First-principles data

amorphous InGaZnO4 cooled from the melt at 3 K/ps, O atom (bonded to 2 In and 2 Ga; to 1 In, 2 Ga and 1 Zn without the defect; 2.46 Å from the defect) at interstitial H (charge -1; as H on metal; nearest metals Zn at 1.7 Å, Ga at 1.8 Å, Ga at 3.0 Å, Zn at 3.3 Å and Ga at 3.3 Å) by r2SCAN meta-GGA (remark: such values missed their lab check; a learned potential made the glass; usually not the lowest form at this charge; includes a lasting rearrangement of the glass; the sign means little, as η is near 1) → quadrupole coupling C_Q of ¹⁷O 3.69 MHz, field-gradient asymmetry η 0.98